DFT results

We ran HSE06//r²SCAN+rVV10 on the reaction HBr(g) → HBr(surface, split or whole) on initially bare monoclinic WO3(001), after adsorbing 3.7 HBr per nm² (1.08 nm² cell) (remark: not checked against measurements) and found that its mean energy change of the reaction on going from zero to this coverage is -0.48 eV and its mean differential reaction energy over the coverage step from 2.8 per nm² to this coverage is -0.44 eV.
We ran r2SCAN meta-GGA on an In atom (bonded to 6 O; 3.60 Å from the defect) at interstitial H (charge -1; as H on metal; nearest metals In at 1.8 Å, In at 1.9 Å, Zn at 2.9 Å, In at 3.0 Å and In at 3.2 Å) in a-InZnO (In:Zn = 2:1) (remark: not checked against measurements; a learned potential made the glass; usually not the lowest form at this charge; without the cell's charged background, about 0.2 eV higher per unit of positive charge; with the core hole its sign may differ) and found that its initial-state In 1s binding energy relative to the average for indium in the defect-free film is -0.38 eV and its defect-induced initial-state shift in the In 1s binding energy of the same atom is -0.17 eV.
When a Zn atom (bonded to 4 O at 1.90 to 2.10 Å) in amorphous In-Ga-Zn oxide (In:Ga:Zn = 2:1:2) (defect-free, quenched sample 5) is calculated with HSE06 on r²SCAN geometries (remark: such values missed their lab check; a learned potential made the glass), the electric quadrupole interaction constant C_Q(⁶⁷Zn) is 22.1 MHz.
When a substrate-free film with 6 layers of cations cut parallel to (001) from a theta-phase Al2O3 crystal (C2/m) (2×1 slab with NH3 adsorbed on both sides, 1 per 34 Å² on each, indexed to a 11.8 × 2.9 × 5.6 Å cell) is calculated with LDA on r²SCAN+rVV10 geometries (remark: not checked against measurements), the [E(slab + n NH3) − E(bare slab) − n E(NH3)]/n is -2.451 eV.
We ran LAK on r²SCAN+rVV10 geometries on 2H-MoSe2 (P63/mmc) with F on 1% of the Se sites (3.2×10²⁰ cm⁻³) (bulk layered crystal, periodic array of neutral dopants, at the undoped r2SCAN+rVV10 lattice, site symmetry m, no spin-orbit coupling) (remark: not checked against measurements; another form is close in energy, and other methods may prefer it) and found that its energy shift of the top of the valence band on doping, with the cores of the host atoms lined up is -0.003 eV, its VBM spectral weight is 99 %, its F character of the VBM is 0.1 %, its minority-spin VBM minus majority-spin VBM is 0.009 eV, its CBM shift upon doping, with host-core alignment is -0.001 eV and its Bloch character retained by the conduction band edge is 90 %.
We ran harmonic transition-state theory on rev-vdW-DF2 on the reaction SiH3CH3* → CH3* + SiH3* on Co/Si-terminated CoSi(100) precovered with 0.6 iPr-dad per nm² (1.56 nm² cell, iPr-dad: 1,4-diisopropyl-1,4-diazabutadiene) (remark: this method missed its lab check on clean surfaces' barriers; an adsorbed state may be short-lived; it may split as it lands; the barrier may be too high, as the path starts above the reactants' lowest state) and found that its log10 of the forward rate coefficient in s⁻¹ at 200 °C is -0.7, its log10 of the forward rate coefficient in s⁻¹ at 300 °C is 1.5 and its log10 of the forward rate coefficient in s⁻¹ at 400 °C is 3.1.
We ran r²SCAN+rVV10 on the reaction Ge-S + H2S → Ge-SH + H-S of one molecule with one Ge-S bond in amorphous GeS2 (at one 2.42 Å bond picked for a low product, with the attacked Ge bonded to 2 S, and the leaving S to 2 Ge at an angle of 89° to the bond, at the transition state) (remark: a learned potential made the glass; leaves out any barrier to the bond's final parting) and found that its imaginary frequency (rest of the glass fixed) is 596 cm^-1, its d(Ge–S) between the attacked and leaving atoms is 2.69 angstrom, its separation between the Ge under attack and the incoming molecule's S is 2.41 angstrom, its separation between the incoming molecule's S and the transferred H is 1.72 angstrom and its distance between the leaving-group sulfur and the transferring hydrogen is 1.56 angstrom.
We ran DD-PBE0 on HSE06 geometries on the yttrium–tungsten complex (Y_Zr–W_Hf) in HfZrO4 (space group No. 7) (polar orthorhombic phase, Hf and Zr in alternate (001) planes, charge -1, spin 1, about C1 symmetry, nucleus: O with 1 W at 2.10 Å, 2 Zr at 2.15 to 2.30 Å and 1 Hf at 2.22 Å, 2.1 Å from the atom with the most spin) (remark: the sign means little, as η is near 1) and found that its CQ(¹⁷O) is -1.48 MHz.